First-principles data

r2SCAN+U run on orthorhombic U2O2Cl4F [Cmmm] finished: energy of formation = -2.75 eV per atom
r2SCAN+rVV10 run on monoclinic KLaSiSe4 [P21] finished: energy of formation = -1.50 eV per atom